Calculated properties

Task: estimate the r2SCAN+rVV10 result for SnBi6Sb2Se in R3m, no. 160.
Answer: bulk modulus 36 GPa

Q: What does DFT-r2SCAN give for Cu5NiGa2S8 (copper nickel gallium sulfide) in I-4m2, no. 119?
A: The bulk modulus is 86 GPa.

Q: What does r2SCAN+rVV10 give for Bi3AsTe3 in P2_1/m, no. 11?
A: The bulk modulus is 29 GPa.

Q: What does r2SCAN+rVV10 give for ScSbS3 in R3m, no. 160?
A: The bulk modulus is 40 GPa.

Q: What does r2SCAN+U give for Ca2CuTaO6 in P21/c?
A: The bulk modulus is 169 GPa.

Q: What does DFT-r2SCAN give for ZnIn2SnP4 (zinc indium tin phosphide) in P-42m, no. 111?
A: The bulk modulus is 71 GPa.

Q: What does DFT-r2SCAN give for Ni3GaTeSe in P6_3mc, no. 186?
A: The bulk modulus is 46 GPa.

Q: What does r2SCAN+rVV10 give for Zr(SeO3)2 in P21?
A: The bulk modulus is 32 GPa.

Q: What does DFT-r2SCAN give for Ag2MgGeO4 in I-4, no. 82?
A: The bulk modulus is 103 GPa.

Q: What does DFT-r2SCAN give for rock-salt indium monotelluride?
A: The bulk modulus is 46 GPa.
In the lab, it shows a bulk modulus of 69.7 GPa (6-coordinate).

Q: What does DFT-r2SCAN give for Ba6SrZr(BO3)6 in R-3, no. 148?
A: The bulk modulus is 70 GPa.

Q: What does DFT-r2SCAN give for pseudobrookite magnesium dititanate?
A: The bulk modulus is 178 GPa.
Experimentally, MgTi2O5 (Cmcm) has a bulk modulus of 158 GPa (karrooite, pseudobrookite type, disordered cations, isothermal, K' fixed at 4, high-pressure X-ray diffraction).

Q: What does r2SCAN+rVV10 give for Li4CuZnGe2 (lithium copper zinc germanide) in P-4m2, no. 115?
A: The bulk modulus is 63 GPa.

Q: What does DFT-r2SCAN give for Sr2CeO4 (distrontium cerate) in Pbca, no. 61?
A: The bulk modulus is 98 GPa.

Task: estimate the r2SCAN+rVV10 result for AgP3Se6 in C2, no. 5.
Answer: bulk modulus 25 GPa

Task: estimate the DFT-r2SCAN result for L10 TaIr.
Answer: bulk modulus 297 GPa

Q: What does DFT-r2SCAN give for W5Mo4Re3C12 (tungsten molybdenum rhenium carbide) in P-6, no. 174?
A: The bulk modulus is 402 GPa.

Task: estimate the r2SCAN+rVV10 result for HgBS in P-3m1.
Answer: bulk modulus 49 GPa

Q: What does DFT-r2SCAN give for ordered CoFe2Te0.5Se2.5 in Pmm2, no. 25?
A: The bulk modulus is 18 GPa.

Task: estimate the DFT-r2SCAN result for NiReO4 (nickel rhenium oxide) in P2/c, no. 13.
Answer: bulk modulus 174 GPa

Task: estimate the DFT-r2SCAN result for Mn2Fe3Rh3 intermetallic in P-4m2, no. 115.
Answer: bulk modulus 167 GPa

Task: estimate the r2SCAN+rVV10 result for Hg2SO4 (mercurous sulfate) in P2/c, no. 13.
Answer: bulk modulus 49 GPa

Q: What does DFT-r2SCAN give for TiGeO3 in R-3, no. 148?
A: The bulk modulus is 37 GPa.

Q: What does r2SCAN+U give for K2FeO3 in Pbcn?
A: The bulk modulus is 59 GPa.